Computed values

Q: What does rev-vdW-DF2 give for Cl2 adsorbed on TiN(111) terminated by a NH monolayer that continues the N sublattice (coverage 1.08 per nm², reacted: split into 2 × Cl (on Ti), 1 Cl-Cl bond opened) (remark: an idealized termination)?
A: The d_min(Cl_ads-Ti_surf) is 2.39 Å.

Q: What does r²SCAN+rVV10 give for MoO2Cl2 adsorbed on a bare anatase TiO2(101) slab (molecular adsorption, coverage 0.86 nm⁻²) (remark: partly dissociated, with a bond stretched by over 18%)?
A: The d_min(Cl_ads-Ti_surf) is 2.46 Å, the d_min(O_ads-Ti_surf) is 2.17 Å, the d_min(Mo_ads-O_surf) is 1.91 Å, the largest Δd(Mo-Cl) on adsorption is 0.454 Å and the largest Δd(Mo-O) on adsorption is 0.073 Å.

Q: What does rev-vdW-DF2 give for SiBr2Cl2 adsorbed on the (131) surface of C54-phase TiSi2 with mixed Si/Ti termination (lattice parameters a < b < c) (remark: some starts fell apart, so it may be short-lived)?
A: The d_min(Cl–Ti), adsorbate Cl to surface Ti is 2.64 Å, the intramolecular Cl–Si bond length of the adsorbed species is 2.12 Å and the d_max(Si-Br) within the adsorbate is 2.21 Å.

Task: estimate the vdW-DF2 result for HCl adsorbed on bare Ti(0001) (coverage 0.84 per nm², reacted: split into Cl (on Ti) and H (on Ti), 1 Cl-H bond opened).
Answer: d_min(Cl_ads-Ti_surf) 2.57 Å